Computed values

We ran PET-OMAD-S (machine-learned potential) on the (100) face of Ge2 Hf1 Pt1 [Pmn2$_1$] (5.8 Å thick film) and found that its surface energy is 1.46 J/m2.
When the neutral point defect Vac$_\text{Ga}$ (site 4 of 4) in Ga8 Li1 Na1 [C2/m] (relative to the pure elements, supercell of 30 atoms) is calculated with r2SCAN+D4, the formation energy is 0.86 eV.
When the (11-20) surface of SrZn2N2 [P-3m1] (7.1 Å film) is calculated with r2SCAN meta-GGA, the surface energy is 1.19 J/m2.
We ran GGA-PBEsol on Cl6 Cs2 Ga1 Na1 [R$\bar{3}$m] and found that its density is 3.422 g/cm³, its mean distance to the nearest neighbour is 2.660 Å, its lattice constant a is 7.238 Å, its lattice constant c is 36.66 Å and its mean distance from Na to its 6 nearest neighbours is 2.704 Å.
We ran GGA-PBEsol on the (100) surface of PbSn4Se5 [I4/mmm] (4.2 Å film) and found that its mean distance to the nearest neighbour is 2.760 Å, its distance between the film's outermost nuclei is 2.202 Å and its shortest distance between two atoms is 2.748 Å.
When the point defect Ge$_\text{Al}$ in Al1 Cu2 Ga1 O4 [P$\bar{3}$m1] ((0001)-oriented, in-plane biaxial strain of -1.2%, 1 of 4 sites doped) is calculated with GGA-PBEsol, the lattice constant a is 2.877 Å, the lattice constant c is 11.56 Å, the mean distance from the doped site to its 6 nearest neighbours is 1.961 Å and the change in volume per atom is 1.220 %.
When Mo1 O10 V2 W1 [P$\bar{4}$] is calculated with SevenNet-l3i5+D3(BJ) (machine-learned potential) (remark: doubtful: it relaxed to a cell whose proportions differ from the given one's by over 8%), the shear modulus (Hill average) is 27.92 GPa, the Young's modulus (Hill average) is 63.57 GPa, the elastic constant C11 is 106.2 GPa, the elastic constant C12 is -1.80 GPa, the elastic constant C13 is 19.04 GPa and the elastic constant C33 is 25.11 GPa.
When Co4 Hf1 Si4 Zr1 [P4/mmm] is calculated with PET-OMat-S (machine-learned potential), the formation energy is -0.78 eV/atom.